{"compound": "YAl4N5", "space_group": "R3m", "system": "neutral N vacancy defect, nitrogen-rich environment", "method": "r2SCAN", "defect formation enthalpy ΔH_f [eV]": 3.40}
{"compound": "RbLaZr7O16", "space_group": "R3", "system": "He in an interstitial position", "method": "r2SCAN", "net spin moment change of the simulation cell after inserting one helium atom [μ_B]": 0.00}